First-principles data

ordered Zr0.25Ti0.75Se3 (No. 8), -1% strain applied along the [100] axis by HSE06+D3 -> calculated band-gap energy 0.76 eV
Sr6LiMgIn4 (No. 12), -0.5% strain applied along the [100] axis by DFT-r2SCAN -> calculated band-gap energy 0.00 eV
Si7C (No. 6), (100) plane strained biaxially by +1% by GFN1-xTB (tight binding) (remark: doubtful: so small a gap may close between the k-points) -> calculated band-gap energy 0.02 eV
VMnFeGa (No. 216), +2.4% strain applied along the [111] axis by rVV10 -> calculated band-gap energy 0.00 eV
FeZnPb2O6 (No. 146) by PBEsol+DMFT -> calculated band-gap energy 0.00 eV
FeIr6Cu (P4/mmm), -1.2% uniaxial strain along [110] by DFT-HSE06 -> calculated band-gap energy 0.00 eV
In5Ga3Se7S (P3m1), +1.6% biaxial strain in the (0001) plane by HSE06+D3 -> calculated band-gap energy 1.03 eV
RuGa (No. 71) by WC -> calculated band-gap energy 0.00 eV
C3H6CrN2O6 (No. 11) by DD-RSH-CAM -> calculated band-gap energy 4.94 eV
Sn2Si4GeC (No. 6) by WC -> calculated band-gap energy 0.00 eV
Ag7Al (Fmmm) by DFT-HSE06 -> calculated band-gap energy 0.00 eV
Li2AgF3 (No. 164) by PBEsol0 -> calculated band-gap energy 4.65 eV
Ti2CdI4 (No. 12) by DFT-r2SCAN (remark: doubtful: the gap is so narrow that the bands may be crossed or inverted) -> calculated band-gap energy 0.05 eV
PF3 (Ama2), -0.75% biaxial strain in the (100) plane by TASK -> calculated band-gap energy 7.42 eV
InGa2Sc3N6 (Amm2), -2% biaxial strain in the (001) plane by DFT-HSE06 -> calculated band-gap energy 1.51 eV
Ta8Ni3Pt (I4/m) by DFT-HSE06 -> calculated band-gap energy 0.00 eV
Li3AsO4 (No. 218), (001) plane strained biaxially by +3% by DFT-HSE06 -> calculated band-gap energy 5.86 eV
thortveitite-type Mg2As2O7, +2% strain applied along the [010] axis by DFT-r2SCAN -> calculated band-gap energy 4.11 eV
YCo (No. 63), -3% strain applied along the [100] axis by HSEsol -> calculated band-gap energy 0.00 eV
Cd3Zn2S2Te3 (Imm2) by DFT-HSE06 -> calculated band-gap energy 1.55 eV
NbMoRu2Co2 (No. 8), -1.5% biaxial strain parallel to (001), zero out-of-plane strain by DFT-r2SCAN -> calculated band-gap energy 0.00 eV
MgCd2Hg2Te5 (No. 44), (001) plane strained biaxially by +3% by GW (G₀W₀@r²SCAN) -> calculated band-gap energy 0.82 eV
Sc2Rh4ZnGe (R-3m) by DFT-HSE06 -> calculated band-gap energy 0.00 eV
Cu2ZnSnS4 (No. 121), +1.5% strain applied along the [110] axis by DFT-HSE06 -> calculated band-gap energy 1.27 eV
MnCo4Te6 (No. 148), (0001) plane strained biaxially by -3% by DFT-HSE06 (remark: not the ground state) -> calculated band-gap energy 0.00 eV
IrPd5Ni6 (No. 25) by DFT-PBEsol -> calculated band-gap energy 0.00 eV
Nb2NiAl3 (No. 194), (10-10) plane strained biaxially by -2.4% by DFT-r2SCAN -> calculated band-gap energy 0.00 eV
spinel CdIn2O4 (No. 227), pressurized to 4 GPa by DD-r²SCANH -> calculated band-gap energy 3.30 eV
Ta2Sn2S7Se (P3m1), +1.5% shear strain between [11-20] and [1-100] by rVV10 -> calculated band-gap energy 0.00 eV
Mn3CoFe6Ni6 (No. 107) by DFT-HSE06 -> calculated band-gap energy 0.00 eV
Al3Ga5C6 (Pm) by DFT-HSE06 -> calculated band-gap energy 1.55 eV
C16H11IO (No. 1) by r²SCAN+D3(BJ) -> calculated band-gap energy 2.26 eV